Calculated properties

compound	space group	case	functional	remark	result
gaseous CoC4O4, the monomer of Co2(CO)8	-	from the crystal with space group P21/m, 4 formula units per primitive cell	rev-vdW-DF2	-	total dipole moment 0.00 D; harmonic wavenumber of the lowest-frequency vibrational mode 43 cm-1
gaseous Pt(CO)	-	name: carbonylplatinum	binary-encounter-Bethe (BEB) theory on Hartree-Fock orbitals with an ωB97M-V threshold	not checked against measurements; its ionization threshold is unsure; Hartree-Fock's electronic state may differ from DFT's	total ionisation cross section σ_ion for 70 eV electrons 9.20 Å²; total ionisation cross section σ_ion for 100 eV electrons 9.11 Å²; total ionisation cross section σ_ion for 200 eV electrons 7.53 Å²; total ionisation cross section σ_ion for 500 eV electrons 4.60 Å²; total ionisation cross section σ_ion for 1000 eV electrons 2.83 Å²
CH substituting for Te in freestanding monolayer 2H-MoTe₂	-	-	r²SCAN+rVV10	a carrier spreads over the cell; not checked against measurements	formation energy when neutral (from graphite, H2 gas and solid Te) 1.89 eV
the second transition state in the aqueous cleavage of the Si-Si bond of SiH2(OH)-Si(GeH3)3 (a cluster model of SiGe) by water	-	3 further explicit waters, in pure water, direct path with no adduct; at this point: H transfer	ωB97M-V/SMD//B3LYP-D4	-	q_IAO(central Si) 1.39 e; net atomic charge of the leaving Si from IAO population analysis -0.25 e
(2×2)-O_fcc/Ir(111) at θ_O = 0.25	-	surface Ir atom (bonded to 9 Ir, and to I of the adsorbate; 1.2 Å below the adsorbate-free surface's top heavy atom) beside intact adsorbed SiH2I2, at a coverage of 0.98/nm²	r²SCAN+rVV10	at best metastable, as a reacted form is lower	minimum Ir–Ir bond length 2.71 Å; max. Ir-Ir bond distance 2.74 Å; Ir–I bond length to the adsorbate 2.65 Å
amorphous SiO₂ with 1.4 × 10¹⁴ free OH groups/cm²	-	etch step (*O)3Si(OH) + HF(g) + HF(g) → (*O)2SiF(OH) + *OH + HF(g) (HF breaking the Si-O back bond, with a second HF as the proton's relay), surface Si with pre-reaction bonds to O of 1.62, 1.63, 1.65 and 1.66 Å, of which the 1.66 Å one breaks, lateral cell area 1.45 nm²	RPBE//r²SCAN+rVV10	not checked against measurements; a lower adsorbed state, with the proton already passed, may exist; one patch of a glass that a learned potential made; one site of one small amorphous model; the surface is metastable, as it has a lower form	pre-reaction coadsorption energy of the two molecules (negative values indicate binding) -0.54 eV
α-arsenic telluride	-	point defect H_Te, 4i Wyckoff site, 3 As neighbours, mean distance 2.80 Å, chemical potentials set to the elemental phases	HSE06	a lower state may be missing; not checked against measurements	formation energy ΔE_f with the Fermi level at the center of the bandgap 0.55 eV; most stable charge state with the Fermi level at midgap 1 e; formation energy at the VBM for charge state +1 0.17 eV; formation energy at the VBM for charge state -1 1.49 eV
wurtzite GaN	P63mc	Al on Ga's site next to interstitial N, charge -1, C1 symmetry, local vibrational mode: the 4th highest of 8, mostly of atoms other than the defect's N and Al	r²SCAN	may lie within the host's longitudinal optical band	fraction of the mode's kinetic energy on a nearby N atom 0.37; KE(N)/KE(mode) for N at 1.93 Å from defect Al (higher ratio of 2 such atoms) 0.17; fraction of the mode's kinetic energy on one N atom 1.49 Å from the defect N atom 0.09; fractional contribution to the mode's kinetic energy from the smaller contributor of 2 nitrogen atoms 1.93 Å from the defect's aluminum 0.04